We ran RPBE ΔSCF on r2SCAN+rVV10 geometries on a Si atom (in SiH; bonded to H, and to 4 Mo of the surface) of reacted SiH3 (split into SiH (on Mo) and 2 × H (on Mo)) on bare (110)-oriented molybdenum surface (coverage 0.89 per nm²) (remark: not checked against measurements; other products may be lower) and found that its core-level Si 2p3/2 binding-energy shift (relative to Si bonded to 4 H in gaseous SiH4, after adding the adsorbate-free surface's work function) is -4.00 eV.
When a Si atom (bonded to 2 H and 2 N, and to O of the surface) of intact adsorbed SiH2(NEt2)2 on OH-terminated amorphous InGaZnO₄ (6.9 OH nm⁻²) (coverage 0.43 per nm²) is calculated with PBEsol ΔSCF on r2SCAN+rVV10 geometries (remark: not checked against measurements; one small patch, and a learned potential made the glass; the surface is metastable, as it has a lower form; at best metastable, as a reacted form is lower; a bond of the surface opens), the core-level Si 2p3/2 binding-energy shift (relative to Si bonded to 2 H and 2 N in gaseous SiH2(NEt2)2) is -0.86 eV.
We ran PBEsol ΔSCF on r2SCAN+rVV10 geometries on a Si atom (in Cl3Si; bonded to 3 Cl, and to C of the surface) of reacted SiCl4 (split into Cl3Si (on C and Si) and Cl (on Si)) on unterminated 4H-SiC(112̄0) surface (coverage 0.93 per nm²) (remark: not checked against measurements; other products may be lower; less sure, as electrons probably drifted into a level that the hole pulls down) and found that its core-level Si 2p3/2 binding-energy shift (relative to Si bonded to 4 Cl in gaseous SiCl4) is -1.55 eV.
When a Si atom (in SiH3; bonded to 3 H, and to 3 Ta of the surface) of the adsorbed product of the step SiH4 → SiH3* + H* on bare (110)-oriented tantalum surface (coverage 0.81 per nm²) is calculated with RPBE ΔSCF on r2SCAN+rVV10 geometries (remark: not checked against measurements; the product may have lower forms), the core-level Si 2p3/2 binding-energy shift (relative to Si bonded to 4 H in gaseous SiH4, after adding the adsorbate-free surface's work function) is -2.95 eV.
We ran r2SCAN ΔSCF on r2SCAN+rVV10 geometries on a Si atom (in SiH2; bonded to 2 H, and to F and Si of the surface) of reacted Si2H6 (split into H4Si (with no bond to the surface) and FH2Si (with F from the slab, on Si)) on Si(100)-(2×1), with one F on each dimer atom (coverage 0.85 per nm²) (remark: not checked against measurements; other products may be lower) and found that its core-level Si 2p3/2 binding-energy shift (relative to Si bonded to 3 H and Si in gaseous Si2H6) is 0.57 eV, its initial-state part of the Si 2p3/2 shift (relative to Si bonded to 3 H and Si in gaseous Si2H6) is 2.29 eV and its final-state (screening) part of the Si 2p3/2 shift (relative to Si bonded to 3 H and Si in gaseous Si2H6) is -1.72 eV.
We ran r2SCAN ΔSCF on r2SCAN+rVV10 geometries on a Si atom (in C3H9Si; bonded to 3 C, and to O of the surface) of reacted SiMe3Cl (split into C3H9Si (on O) and Cl (on Al)) on hydroxylated α-Al₂O₃(11̄02) surface with 4.1 terminal and 4.1 bridging OH groups per nm² (coverage 0.82 per nm²) (remark: not checked against measurements; other products may be lower) and found that its core-level Si 2p3/2 binding-energy shift (relative to Si bonded to 3 C and Cl in gaseous SiMe3Cl) is -0.60 eV, its initial-state part of the Si 2p3/2 shift (relative to Si bonded to 3 C and Cl in gaseous SiMe3Cl) is 0.14 eV and its final-state (screening) part of the Si 2p3/2 shift (relative to Si bonded to 3 C and Cl in gaseous SiMe3Cl) is -0.74 eV.
We ran HSE06 ΔSCF on r2SCAN+rVV10 geometries on a Si atom (in H4Si2; bonded to 2 H and Si, and to N of the surface; one of 2 alike) of reacted Si2H6 (split into H4Si2 (on N) and 2 × H (on Al)) on pristine AlN (101̄0) facet (coverage 1.08 per nm²) (remark: not checked against measurements; other products may be lower) and found that its core-level Si 2p3/2 binding-energy shift (relative to Si bonded to 3 H and Si in gaseous Si2H6) is -0.36 eV.
We ran r2SCAN ΔSCF on r2SCAN+rVV10 geometries on a Si atom (bonded to 2 Cl, and to 3 Ir of the surface) of intact adsorbed SiCl2 on bare (111)-oriented iridium surface (coverage 0.98 per nm²) (remark: not checked against measurements; at best metastable, as a reacted form is lower) and found that its core-level Si 2p3/2 binding-energy shift (relative to Si bonded to 2 Cl in gaseous SiCl2, after adding the adsorbate-free surface's work function) is -3.21 eV, its initial-state part of the Si 2p3/2 shift (relative to Si bonded to 2 Cl in gaseous SiCl2, after adding the adsorbate-free surface's work function) is 0.38 eV and its final-state (screening) part of the Si 2p3/2 shift (relative to Si bonded to 2 Cl in gaseous SiCl2, after adding the adsorbate-free surface's work function) is -3.59 eV.
When a Si atom (bonded to 4 O, and to O of the surface) of intact adsorbed Si(OEt)4 on monoclinic ZrO₂(1̄11) hydroxylated to 4.5 bridged OH groups/nm² (coverage 0.75 per nm²) is calculated with r2SCAN ΔSCF on r2SCAN+rVV10 geometries (remark: not checked against measurements; a bond of the surface opens), the core-level Si 2p3/2 binding-energy shift (relative to Si bonded to 4 O in gaseous Si(OEt)4) is 0.15 eV, the initial-state part of the Si 2p3/2 shift (relative to Si bonded to 4 O in gaseous Si(OEt)4) is 1.58 eV and the final-state (screening) part of the Si 2p3/2 shift (relative to Si bonded to 4 O in gaseous Si(OEt)4) is -1.43 eV.
When a Si atom (in C3H9Si; bonded to 3 C, and to O of the surface) of reacted SiMe3F (split into C3H9Si (on O) and F (on Hf)) on (1̄11)-oriented monoclinic HfO₂ after surface hydroxylation (2.3 × 10¹⁴ terminal and 2.3 × 10¹⁴ bridging OH groups/cm²) (coverage 0.76 per nm²) is calculated with PBEsol ΔSCF on r2SCAN+rVV10 geometries (remark: not checked against measurements; other products may be lower), the core-level Si 2p3/2 binding-energy shift (relative to Si bonded to F and 3 C in gaseous SiMe3F) is -0.64 eV.
When a Si atom (bonded to 2 H and 2 Cl, and to 2 N of the surface) of intact adsorbed SiH2Cl2 on NH₂/NH-terminated β-Si₃N₄(101̄0) with 4.5 NH₂ nm⁻² and 4.5 NH nm⁻² (coverage 0.76 per nm²) is calculated with PBEsol ΔSCF on r2SCAN+rVV10 geometries (remark: not checked against measurements), the core-level Si 2p3/2 binding-energy shift (relative to Si bonded to 2 H and 2 Cl in gaseous SiH2Cl2) is -3.50 eV.
We ran RPBE ΔSCF on r2SCAN+rVV10 geometries on a Si atom (in C3H9Si; bonded to 3 C, and to 2 Cu of the surface) of the adsorbed product of the step SiMe3(NMe2) → SiMe3* + NMe2* on bare Cu(110) (coverage 0.93 per nm²) (remark: not checked against measurements; the product may have lower forms) and found that its core-level Si 2p3/2 binding-energy shift (relative to Si bonded to N and 3 C in gaseous SiMe3(NMe2), after adding the adsorbate-free surface's work function) is -2.10 eV.
When a Si atom (bonded to 2 H and 2 N, and to O of the surface) of intact adsorbed SiH2(NHtBu)2 on pristine MgO (100) facet (coverage 0.71 per nm²) is calculated with r2SCAN ΔSCF on r2SCAN+rVV10 geometries (remark: not checked against measurements), the core-level Si 2p3/2 binding-energy shift (relative to Si bonded to 2 H and 2 N in gaseous SiH2(NHtBu)2) is -0.77 eV, the initial-state part of the Si 2p3/2 shift (relative to Si bonded to 2 H and 2 N in gaseous SiH2(NHtBu)2) is 0.42 eV and the final-state (screening) part of the Si 2p3/2 shift (relative to Si bonded to 2 H and 2 N in gaseous SiH2(NHtBu)2) is -1.19 eV.
When a Si atom (in C3H9Si; bonded to 3 C, and to N of the surface) of the adsorbed product of the step N-H* + SiMe3(NMe2) → N-SiMe3* + HNMe2 on θ-TaN(0001), with a full layer of NH in the places of the next N (coverage 1.12 per nm²) is calculated with RPBE ΔSCF on r2SCAN+rVV10 geometries (remark: not checked against measurements; an idealized termination; the program warned about the relaxation's electronic state; the slab is probably too thin, so it may be 0.4 eV off; the product may have lower forms; the hole is probably overscreened in this small cell), the core-level Si 2p3/2 binding-energy shift (relative to Si bonded to N and 3 C in gaseous SiMe3(NMe2), after adding the adsorbate-free surface's work function) is -2.56 eV.
We ran r2SCAN ΔSCF on r2SCAN+rVV10 geometries on a Si atom (in C4H13N2Si; bonded to H and 2 N, and to O of the surface) of the adsorbed product of the step O-H* + SiH(NMe2)3 → O-SiH(NMe2)2* + HNMe2 on hydroxylated anatase TiO₂ (001) facet with 4.7 singly coordinated OH groups per nm² (coverage 0.78 per nm²) (remark: not checked against measurements; the real surface's full reconstruction is left out; the product may have lower forms) and found that its core-level Si 2p3/2 binding-energy shift (relative to Si bonded to H and 3 N in gaseous SiH(NMe2)3) is 0.67 eV, its initial-state part of the Si 2p3/2 shift (relative to Si bonded to H and 3 N in gaseous SiH(NMe2)3) is 1.67 eV and its final-state (screening) part of the Si 2p3/2 shift (relative to Si bonded to H and 3 N in gaseous SiH(NMe2)3) is -1.00 eV.
We ran PBEsol ΔSCF on r2SCAN+rVV10 geometries on a Si atom (in C3H9ClSbSiTe; bonded to 3 C and Te) of the adsorbed product of the step O-SbCl2* + Te(SiMe3)2 → O-SbCl(Te(SiMe3))* + SiMe3Cl (earlier: SbCl3 binds at O-H and loses Cl as HCl) on hydroxylated α-cristobalite SiO₂(101) (single silanols, 4.9 OH/nm²) (coverage 0.61 per nm²) (remark: not checked against measurements; the product may have lower forms; less sure, as electrons probably drifted into a level that the hole pulls down) and found that its core-level Si 2p3/2 binding-energy shift (relative to Si bonded to 3 C and Te in gaseous Te(SiMe3)2) is -0.09 eV.